{"formula": "Mo (110), bare", "case": "reaction HfCl4 → HfCl3* + Cl* at a full inhibitor layer of aniline (bound by aniline → C6H6N* + ½ H2; 2.6 per nm²), A = 1.54 nm² per cell", "xc": "rev-vdW-DF2//r2SCAN+rVV10", "remark": "not checked against measurements; the inhibitors move aside, over an unknown barrier", "reaction energy (from the separated reactants to the adsorbed products) [eV]": -0.32}